Calculated properties

At the r²SCAN (VASP, relaxed) level, the As-for-Si substitution in layer 4 of a-Ti₀.₅₀(Si,Ge)0.50/Si₀.₅Ge₀.₅ interface sample 2 (site 1, NN: 1 Ge + 3 Si) shows an impurity segregation energy from the bulk of -0.272 eV, a ΔSBH for electrons of -0.480 eV and an excess volume introduced by the dopant of 4.74 Å3.
At the LDA (SIESTA, unrelaxed, minimal basis) level, a (10-13) grain boundary in Ru with C in hole 1 and C in hole 2 and C in hole 3 shows a specific resistance of 0.5371 fΩ m².
According to PET-MAD (a learned potential), the Cu Σ19(116) GB with one C atom in interstitial position 3 and another replacing Cu at the open site has a GB segregation energy E_seg per defect of 0.246 eV, an E_GB of 0.986 J/m² and an excess volume ΔV/A of 0.579 Å.
At the PET-MAD (a learned potential) level, nitrogen moving between two CH₂-substituted O sites by way of Si⁴⁺ at the -1.2%-strained interface between Si(110) and SiO₂ (model A, Si–O–Si angles of 139° and 147° around site 19) shows an energy change ΔE of the diffusion jump of 2.12 eV and a migration barrier height ΔE_m of 4.17 eV.
At the PET-MAD (a learned potential) level, a Σ13(320) grain boundary in Mo with S in hole 1 and S for its roomy atom and its tight atom taken out shows a GB segregation energy E_seg per defect of -1.76 eV, an E_GB of 0.507 J/m² and an excess volume ΔV/A of 0.923 Å.
At the r²SCAN (VASP, relaxed, force limit: 0.01, k points: 4) level, the P-for-Si substitution in layer 5 of a-Ti₀.₆₂(Si,Ge)0.38/Si₀.₅Ge₀.₅ interface sample 3 (site 1, NN: 1 Ge + 3 Si) shows an impurity segregation energy from the bulk of -0.714 eV, a ΔSBH for electrons of -0.665 eV and an excess volume introduced by the dopant of -2.33 Å3.
At the kinetic Monte Carlo on PET-MAD (a learned potential) level, oxygen on Pt(111), after 1000 L of O2 at 250 K shows an oxygen surface coverage of 0.68 ML.
According to r²SCAN (VASP, relaxed), Sn in a void on the film side of the a-Ti₀.₅₀Si₀.₅₀/Si interface (sample 12, site 1, coordinated by 4 Ti and 5 Si) has an impurity segregation energy from the bulk of -0.455 eV, a ΔSBH for electrons of -0.137 eV and an excess volume introduced by the dopant of 21.8 Å3.
At the r²SCAN (VASP, relaxed) level, Ga substituting for Ge in atomic layer 1 of the interface between amorphous Ti₀.₅₀Ge₀.₅₀ and Ge (site 1, coordinated by 1 Ti and 4 Ge, sample 1) shows an impurity segregation energy from the bulk of -0.168 eV, a ΔSBH for electrons of 0.0983 eV and an excess volume introduced by the dopant of -2.11 Å3.
At the PET-MAD (a learned potential) level, Ga making the Si(0)-Si(+3)-O diffusion jump at the (110)-oriented Si/SiO₂ boundary subjected to -1.2% strain (structural model A, entry no. 1: 2.33 Å Si-Si bond, 125° Si-O-Si angle) shows an energy change ΔE of the diffusion jump of 0.526 eV and a migration barrier height ΔE_m of 1.26 eV.
According to RPA (VASP), oxygen on a monolayer of Re on Pt on Pd(111) at -2% strain has an adsorption energy of oxygen at a coverage of 1/4 ML of -3.49 eV.
At the LDA (SIESTA, relaxed, single-ζ) level, the Co Σ11(113) GB with B and H co-segregated to interstitial sites 1 and 2 respectively shows a specific resistance of 0.5537 fΩ m².
According to HSE06 (our DFT code), O/Ir_2ML/Pt(111) (+0.6% strain) has an adsorption energy of oxygen at a coverage of 1/4 ML of -1.49 eV and a work function change at 1/4 ML of 0.01 eV.
At the r²SCAN (VASP, on a learned potential's structure, coarse mesh) level, a Σ3 (110) twist grain boundary in Mo with C at interstitial site 2 shows a GB segregation energy E_seg per defect of -1.10 eV and an E_GB of -0.111 J/m².
According to PET-MAD (a learned potential), Si(110)/SiO₂ interface model D with one O atom hopping along Si(3+)-BH-Sn (BH replacing O, Sn replacing Si(3+), across #13, 137° Si-O-Si angle) has an E_f (relative to the atom in c-Si) of -1.93 eV and an energy change ΔE of the diffusion jump of 1.01 eV.
According to PET-MAD (a learned potential), Si hopping along C(for Si⁰)-C(for Si¹⁺)-O at a Si(110)/SiO2 interface, model A (entry 46: Si-Si 2.36 Å, Si-O-Si 146°) at -2.0% strain has an energy change ΔE of the diffusion jump of -0.351 eV and a migration barrier height ΔE_m of 0.926 eV.
At the HSE06+SOC level, In for Si in plane 2 (site 1, with 4 Si as neighbours) at a contact of amorphous Ti0.50Si0.50 on Si, sample 17 shows an impurity segregation energy from the bulk of -0.953 eV and a ΔSBH for electrons of 0.189 eV.
According to the mean of r²SCAN and BEEF-vdW, atomic oxygen on the Al monolayer supported on Re(0001) has an adsorption energy of oxygen at a coverage of 1/4 ML of -4.58 eV, an E_ads(O) from 1/4 to 1/2 ML of -4.27 eV, an O adsorption energy (θ = 1/2 → 1 ML) of -4.75 eV, a work function change at 1/4 ML of 0.46 eV, a ν_⊥(O) at 1/4 ML of 473 cm-1 and an energy of surface–subsurface layer interchange in the presence of chemisorbed O of 1.1 eV per atom.
According to HSE06+SOC, Se for Si in plane 1 (site 1, with 4 Si as neighbours) at a contact of amorphous Ti0.50Si0.50 on Si, sample 19 has an impurity segregation energy from the bulk of -1.34 eV and a ΔSBH for electrons of -0.153 eV.
According to r²SCAN (our DFT code, relaxing), a Σ5(310) grain boundary in Cu with C in hole 1 and S for its tight atom has a GB segregation energy E_seg per defect of -0.753 eV, an E_GB of -0.234 J/m² and an excess volume ΔV/A of 1.29 Å.
According to r²SCAN (VASP, relaxed), Ga substituting for Si in plane 3 (site 2, 4 Si neighbors) at the a-Ti₀.₅₀Si₀.₅₀/Si interface, sample 22 has an impurity segregation energy from the bulk of -0.412 eV, a ΔSBH for electrons of 0.585 eV and an excess volume introduced by the dopant of 1.49 Å3.
According to PET-MAD (a learned potential, unrelaxed), substitutional Sb on Ge site 3 of plane 5, with 2 Ge and 2 Si nearest neighbors, in sample 2 of an amorphous Ti₀.₅₀(Si,Ge)0.50 contact to Si₀.₅Ge₀.₅ has an impurity segregation energy from the bulk of 0.083 eV.
According to PET-MAD (a learned potential), Si migration along the Si³⁺–O–Si⁴⁺ path at the Si(111)/SiO₂ interface (model A, across-type path 6, Si–O–Si angle 131°) has an E_f (relative to the atom in c-Si) of 3.95 eV and a migration barrier height ΔE_m of 0.907 eV.
According to PET-MAD (a learned potential), oxygen on +1%-strained Fe_ML/Rh(111) has an adsorption energy of oxygen at a coverage of 1/4 ML of -4.96 eV, an E_ads(O) from 1/4 to 1/2 ML of -4.63 eV, an O adsorption energy (θ = 1/2 → 1 ML) of -4.13 eV and a ν_⊥(O) at 1/4 ML of 459 cm-1.